Calculated properties

formula  case  functional  remark  segregation energy from the film's middle (negative if favorable) [eV per Nd]
slab model of the monoclinic HfO2 (001) surface (P21/c, free-standing, 6 cation layers)  2×1 cell, bare, doped with 2 Nd for Hf and 1 O vacancy per 53 Å² cell, dopants in the outermost cation layer  r2SCAN on r2SCAN+rVV10 geometries  the same calculation in r2SCAN+rVV10 missed its lab check; includes a lasting rearrangement of the host; the doped film is only metastable with the dopants in the middle  -1.512